DFT results

Formula  Symmetry  Case  Functional  Density of broken bonds [per nm²]  Longitudinal elastic stiffness along the plane's normal [GPa]
BeO  P63mc  cleavage on the (10-10) plane, wurtzite structure, cut between atomic planes 1.56 Å apart, with Be and O outermost on both sides  r²SCAN  17.0  454
BAs  F-43m, cubic  (111) cleavage, cut between atomic planes 2.07 Å apart, with B outermost on one side and As on the other  r²SCAN  10.1  348
RuO$_{2}$  P4$_{2}$/mnm, tetragonal  (101) cleavage, rutile-type structure, cut between atomic planes 0.99 Å apart, with O outermost on both sides  r²SCAN  16.4  499
AlN  F-43m, cubic  (110) cleavage, cut between atomic planes 1.54 Å apart, with Al and N outermost on both sides  r²SCAN  14.8  435